Simulation summary

N dangling bond + H, backed by two Si, near the interface of Si3N4 on polar Al0.25Ga0.75N faces, N-face (000-1) Al0.25Ga0.75N/a-Si3N4 interface 2, 2.6 Å into the Si3N4 | HISS (remark: one site in one model; a lower structure may be missing; not checked against measurements) | H removal energy referenced to the free atom at EF = (Ec + Ev)/2 of Al0.25Ga0.75N (positive if bound) 4.10 eV | binding energy relative to an isolated H atom with the Fermi level at the conduction band minimum of Al0.25Ga0.75N (positive = bound) 2.31 eV
an O vacancy with added H near the interface of amorphous La2O3 on amorphous SiO2, 0.3 Å into the amorphous SiO2 from interface 1 | DFT-r2SCAN (remark: one site in one model; the passivant doesn't stay bonded at the defect; includes a wider rearrangement of the stack; an unsure charge correction; its depth differs with its charge; not checked against measurements) | hydrogen binding energy (positive when bound, relative to the free atom) for EF at the top of the valence band of amorphous La2O3 3.79 eV
oxygen substituting for carbon with added hydrogen close to the interface of SiO2 with the (0001) and (000-1) faces of 4H-SiC, 4.2 Å from the SiO2/4H-SiC(0001) Si-face interface (interface 1), on the 4H-SiC side | DFT-r2SCAN (remark: one site in one model; not checked against measurements) | energy gain on capture of a free H atom (positive if bound) without change of the charge state +2 -0.31 eV | energy gain on capture of a free H atom (positive if bound) without change of the charge state +1 2.40 eV | energy gain on capture of a free H atom (positive if bound) without change of the charge state 0 1.98 eV | energy released on capture of an isolated hydrogen atom from vacuum (EF − EV = 0 in 4H-SiC) 1.01 eV | binding energy relative to an isolated H atom with the Fermi level at midgap of 4H-SiC (positive = bound) 2.31 eV | hydrogen binding energy referenced to the isolated atom in the n-type limit (Fermi energy at the CBM of 4H-SiC, positive if favorable) 2.08 eV
substitutional Cu on the Si site with added H near the SiO2/Si(001) interface, 3.6 Å from interface 1 on the Si side | DFT-HSE06 (remark: one site in one model; not checked against measurements) | energy gain on capture of a free H atom (positive if bound) without change of the charge state 0 2.87 eV | energy gain on capture of a free H atom (positive if bound) without change of the charge state -1 2.53 eV | energy gain on capture of a free H atom (positive if bound) without change of the charge state -2 2.56 eV | energy gained on binding a free hydrogen atom when the Fermi level lies at the valence band maximum of silicon 2.87 eV | binding energy Eb with respect to a free H atom (EF at Si mid-gap, Eb > 0 if bound) 2.61 eV | energy gained on binding a free hydrogen atom when the Fermi level lies at the conduction band minimum of silicon 2.53 eV
N substituting for O, with H added, near the a-Al2O3/a-In3GaZn2O8 interface, 2.4 Å into the a-In3GaZn2O8 from interface 1 | HISS (remark: one site in one model; includes a wider rearrangement of the stack; its depth differs with its charge; the passivant doesn't stay bonded at the defect; not checked against measurements) | energy gain on capture of a free H atom (positive if bound) without change of the charge state +5 3.20 eV | hydrogen binding energy (positive when bound, relative to the free atom) for EF at the top of the valence band of amorphous In3GaZn2O8 4.73 eV | binding energy of H relative to a free H atom (positive if bound), Fermi level at midgap of amorphous In3GaZn2O8 3.20 eV
V_O–H complex near the SiO2/polar GaN interface, Ga-face (0001) GaN/a-SiO2 interface 1, 1.2 Å into the SiO2 | DFT-r2SCAN (remark: one site in one model; the passivant doesn't stay bonded at the defect; includes a wider rearrangement of the stack; not checked against measurements) | energy cost of removing the bound H as a free atom with the Fermi energy at the valence band edge Ev of GaN 3.55 eV
P on Si's site with added H near the interface of HfO2/SiO2 on Si0.75Ge0.25(001) strained to Si, 2.1 Å into the Si0.75Ge0.25 from interface 1, the upper (001) face of Si0.75Ge0.25 against SiO2 | DFT-r2SCAN (remark: one site in one model; includes a wider rearrangement of the stack; not checked against measurements) | energy gain on capture of a free H atom (positive if bound) without change of the charge state 0 3.01 eV | energy cost of removing the bound H as a free atom with the Fermi energy at the valence band edge Ev of Si0.75Ge0.25 2.71 eV | H removal energy referenced to the free atom at EF = (Ec + Ev)/2 of Si0.75Ge0.25 (positive if bound) 2.99 eV | binding energy relative to an isolated H atom with the Fermi level at the conduction band minimum of Si0.75Ge0.25 (positive = bound) 3.01 eV
substitutional B on the Si site with added H near the HfO2/Si(001) interface, at a depth of 3.1 Å in Si, measured from interface 1 between its upper (001) face and HfO2 | DFT-HSE06 (remark: one site in one model; not checked against measurements) | energy gain on capture of a free H atom (positive if bound) without change of the charge state -1 1.09 eV
Ge on Ga's site with added H near the interface of Al2O3 on cation-terminated In0.5Ga0.5As(001), 3.6 Å into In0.5Ga0.5As from interface 1 (cation-terminated top (001) face of In0.5Ga0.5As, in contact with Al2O3) | DFT-r2SCAN (remark: one site in one model; not checked against measurements) | energy gain on capture of a free H atom (positive if bound) without change of the charge state +1 1.05 eV
oxygen vacancy with an added hydrogen atom near the interface of monoclinic HfO2(001) deposited on amorphous SiO2, 0.6 Å into the a-SiO2 from interface 1 | DFT-r2SCAN (remark: one site in one model; the passivant doesn't stay bonded at the defect; not checked against measurements) | energy gain on capture of a free H atom (positive if bound) without change of the charge state +2 0.53 eV
near-interfacial V_O defect with one H atom added, a-Al2O3 on a-InGaZnO4, 2.0 Å into the a-Al2O3 from interface 1 | HISS (remark: one site in one model; the defect moves or rebonds away from this site; a lower structure may be missing; the passivant doesn't stay bonded at the defect; its depth differs with its charge; not checked against measurements) | energy gain on capture of a free H atom (positive if bound) without change of the charge state +2 0.77 eV
O vacancy with added H near the Al2O3/GaN(0001) interface, Ga-face (0001) GaN/a-Al2O3 interface 1, 4.8 Å into the Al2O3 | DFT-HSE06 (remark: one site in one model; includes a wider rearrangement of the stack; the defect moves or rebonds away from this site; a lower structure may be missing; the passivant doesn't stay bonded at the defect; not checked against measurements) | energy cost of removing the bound H as a free atom with the Fermi energy at the valence band edge Ev of GaN 3.66 eV | H removal energy referenced to the free atom at EF = (Ec + Ev)/2 of GaN (positive if bound) 2.06 eV
near-interface V_O–H complex for Al-doped HfO2/SiO2 on Si(001), 0.5 Å into the amorphous SiO2 from interface 2, the first interface of SiO2 with HfO2 | DFT-HSE06 (remark: one site in one model; the passivant doesn't stay bonded at the defect; not checked against measurements) | energy gained on binding a free hydrogen atom when the Fermi level lies at the conduction band minimum of silicon 2.52 eV
C substituting for O, with H added, near the a-HfO2/a-InGaZnO4 interface, 6.7 Å into the a-InGaZnO4 from interface 1 | HISS (remark: one site in one model; includes a wider rearrangement of the stack; an unsure charge correction; not checked against measurements) | Eb(H) at EF = EC of a-InGaZnO4 (vs. free H atom, Eb > 0 means bound) 4.17 eV
C on O's site with added H near the interface of amorphous Al2O3 on bixbyite In2O3(001), 6.2 Å into the bixbyite In2O3 from interface 1 | DFT-r2SCAN (remark: one site in one model; includes a wider rearrangement of the stack; an unsure charge correction; its depth differs with its charge; the passivant doesn't stay bonded at the defect; not checked against measurements) | binding energy relative to an isolated H atom (positive when bound) with the Fermi level at the valence band maximum of bixbyite In2O3 3.41 eV | H removal energy referenced to the free atom at EF = (Ec + Ev)/2 of bixbyite In2O3 (positive if bound) 2.57 eV
near-interfacial V_O defect with one H atom added, a-ZrO2 on a-Al2O3, 5.4 Å into the a-ZrO2 from interface 1 | HISS (remark: one site in one model; a lower structure may be missing; the passivant doesn't stay bonded at the defect; not checked against measurements) | energy gain on capture of a free H atom (positive if bound) without change of the charge state +2 1.30 eV